r2SCAN+D3(BJ) gives a two-dimensional structure of ZrSnS4 in Cm (number of layers: 4) an IP of 6.83 eV. DFT (r2SCAN) predicts that Nb2TaMo6 in C2/m (remark: doubtful: the k-mesh, or the interpolation on it, may be too coarse) has a unit-cell edge length a of 13.14 angstrom. DFT (PBEsol) gives PdCo3SiGe3 in Cm a lowest ω_opt(Γ) (< 0 if imaginary) of 82.31 1/cm. r2SCAN+rVV10 predicts that the (10-10) face of YPd2Si in P63/mmc (3.7 Å slab) has a DOS near E_F (about ±0.2 eV) of 0.567 states/eV per atom.